gas-phase reaction Mo(SiH3)F5 → MoF5 + SiH3; ωB97M-V//PBE0-D3(BJ) (remark: not checked against measurements); bond dissociation enthalpy (BDE) at 298 K 97.2 kJ/mol; ΔG (298 K, 1 bar) 46 kJ/mol; ΔG (500 K, 1 bar) 11 kJ/mol; ΔG (700 K, 1 bar) -22 kJ/mol
the reaction Mo((CH3)3CNH)(NH)* → Mo(NH)* + (CH3)3CNH* on Mo/N-terminated β-Mo2N(001); harmonic transition-state theory on RPBE//rev-vdW-DF2 (remark: no saddle was found on the path); log10(k1/s⁻¹), forward step, T = 200 °C 0.1; log10(k1/s⁻¹), forward step, T = 300 °C 2.5; log10(k1/s⁻¹), forward step, T = 400 °C 4.2
reaction TeO2(OH)2(g) + e⁻ → TeO(OH)2⁺(g) + O⁻(g) + e⁻; PBE0-D3(BJ)//ωB97X-D3(BJ) (remark: not checked against measurements); 0 K thermochemical limit for the reaction 10.57 eV
amorphous InGaZnO4 (cooled at 3 K/ps), In atom (bonded to 5 O; to 6 O without the defect; 2.41 Å from the defect) at an O vacancy (charge 0; the missing O was bonded to 1 In and 2 Ga; nearest metals Ga at 1.5 Å, Ga at 1.7 Å, In at 2.4 Å, In at 3.2 Å and Ga at 3.6 Å); LAK on r²SCAN geometries (remark: such values missed their lab check, which had only other elements; a learned potential made the glass); ¹¹⁵In quadrupolar coupling constant C_Q 364 MHz
cubic C (No. 227), H_i–H_i center, charge 0, C3v symmetry, local vibrational mode: the highest of 3, shared by the defect's H and H; PBEsol at r²SCAN's lattice; harm. freq. 3706 1/cm
low-density amorphous SiO2, one Cl2 molecule, at the top of the barrier for crossing a ring of 9 Si and 9 O at one periodic cell's bottleneck, centred 2.3 Å from the nearest atom of the undisturbed structure, closest gas–glass contact Cl–O 2.68 Å; r²SCAN+rVV10 (remark: the glass is a bond-switching model); net Bader charge on the molecule 0.01 e; molecular bond length 1.976 angstrom; Δr_max of the host atoms 0.98 angstrom; strain energy of the glass network 0.71 eV
substrate-free Hf0.5Zr0.5O2 film with a thickness of 8 cation layers, cut parallel to the (001) plane of the polar Pca21 crystal, polarization along c, alternating Hf and Zr planes, 1 F⁻ adsorbed on the positive surface and as many O replaced by F on the negative surface per 26 Å² cell; r²SCAN+rVV10 (remark: not checked against measurements); polar displacement at the film center normalized to the bulk value (along the bulk polar direction) 109 %; magnitude of the in-plane cation off-centering relative to the anions at the slab center 0.004 angstrom; mid-film polar displacement δz (cations relative to anions, z toward the positive face) 0.315 angstrom
H2 adsorbed on Ru(0001) precovered with 2.9 tmm per nm², 1.02 nm² cell, tmm: trimethylenemethane; r²SCAN+rVV10//rev-vdW-DF2 (remark: the same calculation in rev-vdW-DF2 missed its lab check on clean surfaces; an adsorbed state may be short-lived; it may split as it lands); coverage-induced change in adsorption energy from the clean surface (positive if weaker) 0.26 eV
bare TiN(100), ordered monolayer of the amine C12H27N (R-NH2 → RNH2*, R = dodecyl), 3.2 molecules per nm², 2 per cell; optB88-vdW on rev-vdW-DF2 geometries (remark: this kind of calculation missed its lab check; such changes were mostly too negative; noisy by about 0.05 eV); work function shift ΔΦ on coating -1.59 eV
reaction Mo(CO)2(N2)(g) + e⁻ → Mo(CO)2⁻(g) + N2⁺(g) + e⁻; ωB97M-V//ωB97X-D3(BJ) (remark: not checked against measurements; unsure, as CCSD(T) disagrees); 0 K thermochemical limit for the reaction 16.00 eV
tetragonal (P42/nmc) Hf0.5Zr0.5O2 co-doped with Al on 6.25% and Ce on 3.12% of the cation sites, with compensating vacancies on 1.56% of the O sites, zero stress, one Zr15Hf14Al2CeO63 special quasirandom structure (SQS); HSE06 on r²SCAN+rVV10 geometries (remark: not checked against measurements; the tetragonal cell is distorted, and is tetragonal only on average); highest occupied level relative to that of the polar Pca2_1 phase, aligned at the anions -0.11 eV; CBO with respect to the polar Pca21 phase, aligned at the anions 0.39 eV
SiHF3* → SiHF2* + F* on the Si-terminated CoSi2(111) surface; rev-vdW-DF2; F-Si bond length in the transition state (breaking bond) 1.75 angstrom; transition-state imaginary-mode wavenumber with immobile slab atoms, sign dropped 139 1/cm; Bader charge on the adsorbate in the transition state (net) -0.35 e; E_ZPE(TS) − E_ZPE(IS) -0.04 eV
LaPd (Cmcm), (101) top surface, current along [10-1], single crystal with fully diffuse surfaces; r²SCAN + a Boltzmann size-effect model (remark: not checked against measurements; its bulk resistivity comes from a calculation that missed its lab check); 295 K resistivity of a square nanowire, 5 nm × 5 nm cross-section 41.9 μΩ-cm; 295 K resistivity of a square nanowire, 10 nm × 10 nm cross-section 30.5 μΩ-cm; 295 K resistivity of a square nanowire, 20 nm × 20 nm cross-section 24.9 μΩ-cm
antipolar orthorhombic (Pbca) ZrO2 with La on 6.25% of the cation sites and compensating vacancies on 1.56% of the O sites, stress-free, one quasi-random Zr30La2O63 cell; r²SCAN+rVV10; effective coordination of La atoms 6.5; average bond distance of La to its bonded neighbors 2.391 angstrom; effective coordination of Zr atoms 6.7; average bond distance of Zr to its bonded neighbors 2.148 angstrom; effective coordination of O atoms 3.4; average bond distance of O to its bonded neighbors 2.152 angstrom
Mo substituting for Ni at the Σ3 (112)[1-10] symmetric tilt grain boundary in CsCl-type NiAl, 1.24 solute atoms per nm²; RPBE (remark: not checked against measurements); most-stable-site segregation energy, bulk NiAl same-site reference, negative when bound -0.40 eV
isolated slab with 6 metal-atom layers built from bulk P42/nmc HfO2 in the (110) orientation, indexing cell 3.6 Å × 3.6 Å × 5.2 Å, HCl uptake of 2 per 26 Å² per side; PBEsol on r²SCAN+rVV10 geometries (remark: not checked against measurements; it may have no barrier to the lower form; sensitive to the arrangement of H; only metastable); absolute electrostatic potential energy difference between the vacuum regions on either side of the slab 0.01 eV
YCo2Si2 (I4/mmm), r2SCAN structure; DFT (r2SCAN); mean Fermi velocity vF 5.08 ×10⁵ m/s
an isolated pair of neutral C and W atoms, lowest electronic state found, spin-unrestricted; scalar-relativistic ωB97M-V (remark: unlike r2SCAN's); difference between the numbers of majority- and minority-spin electrons at 0.6 Å 0.00
elementary step c-(CCHCHCHCH)* → CHCHCHCCH* on the silicon-terminated IrSi(011) surface (cell with b < a < c); optB88-vdW//rev-vdW-DF2 (remark: not checked against measurements); reaction energy with each species adsorbed separately 0.14 eV
gas-phase dissociation TeCl(SMe)⁺ → TeCl⁺ + SMe; ωB97M-V//ωB97X-D3(BJ) (remark: not checked against measurements); fragmentation energy at 0 K 2.71 eV
aluminum impurity at the Σ5 (210)[001] symmetric tilt boundary in fcc rhodium, substitutional solute on the Rh site, 6.19 atoms nm⁻²; r²SCAN + Landauer transport (remark: this method missed its lab check on pure metals' clean boundaries; may not be converged); ΔRA relative to the clean boundary 0.456 fΩ m²; specific resistance 0.764 fΩ m²; mean probability of electron backscattering at the interface 64.3 %; G/A (Landauer) 0.8413 ×10¹⁵ S/m²
hydroxyl-terminated α-Al2O3(0001) at a bridging OH coverage of 15.3 nm⁻², O atom (in C5HF6O2, which has no bond to the surface; bonded to C; accepting an H bond from O; one of 2 alike) of reacted hexafluoroacetylacetone (enol) (split into C5HF6O2 (with no bond to the surface) and H (on O)), surface coverage 0.73 nm⁻²; PBEsol ΔSCF on r²SCAN+rVV10 geometries (remark: its lab check passed, but had no case like this; other products may be lower); O 1s XPS binding energy referred to the vacuum level of the surface before adsorption and calibrated to a single measured peak 535.88 eV; O 1s binding energy shift relative to the substrate peak 1.54 eV
substitutional tantalum at the Hf site in the 180° polarization domain wall lying on (010) in Pca2_1 HfO2, tetragonal mode in phase across the wall, in-register polar layers, +1 charge state, defect position (0, 0, 0) in nonpolar parent cell units, one defect every 53 Å² of wall, non-crossing wall motion (O within its cation tetrahedron); r²SCAN+rVV10 (remark: not checked against measurements); domain-wall motion barrier without the defect, for the same wall area 0.264 eV
Ni transport along the Σ9 (221) symmetric [1-10]-tilt grain boundary in face-centered cubic Ag; DFT (r2SCAN) (remark: this method missed its lab check; may depend on the cell's width); diffusion barrier of the Ni_AgV_Ag pair along [1-10] 0.37 eV; diffusion barrier of the Ni_AgV_Ag pair along [11-4] 0.64 eV